In5Sb3Se3 (Pmm2) | hybrid DFT (HSE06) | formation energy: -0.4 eV/atom
super-Cmcm indium antimonide, ε_[100] = +2.4%, uniaxial | DFT (r2SCAN) | density of states within about 0.4 eV of the Fermi level: 0.394 states/eV per atom | energy relative to the unstrained cell: 4.690 meV/atom | uniaxial stress, positive in tension: 2.038 GPa
Ca4 Po1 Te3 (Pm-3m, No. 221) | DFT (r2SCAN) | density: 4.719 g/cm³ | mean distance to the nearest neighbour: 3.210 Å | lattice constant a: 6.420 Å | mean distance from Po to its 6 nearest neighbours: 3.210 Å | mean distance from Te to its 6 nearest neighbours: 3.210 Å
Cu1 In1 Pt1 Ti1 (F-43m, No. 216) | hybrid DFT (HSE06) | density of states within about 0.2 eV of the Fermi level: 0.235 states/eV per atom | mean Fermi velocity: 3.421 10⁵ m/s | shear modulus (Hill average): 39.78 GPa | Young's modulus (Hill average): 110.3 GPa | elastic constant C11: 176.4 GPa | elastic constant C12: 153.5 GPa
In2 Ni2 Sb1 Sn1 (P-4m2, No. 115) | HISS | volume: 19 Å³/atom
Al5 N4 (R-3m, No. 166) | rVV10 | lowest optical phonon at the zone centre (negative if imaginary): 114.0 cm⁻¹
Bi1 Ga2 Nb4 Rh4 Sb1 (I-4, No. 82) | r²SCAN+rVV10 | calculated smallest direct gap: 0.598 eV
3R-copper gallium oxide | PET-OMAD-S (machine-learned potential) | elastic constant C44: 24.29 GPa | Poisson's ratio (Hill average): 0.346 | longitudinal speed of sound in a polycrystal: 6.133 km/s | transverse speed of sound in a polycrystal: 2.974 km/s | elastic Debye temperature: 448.6 K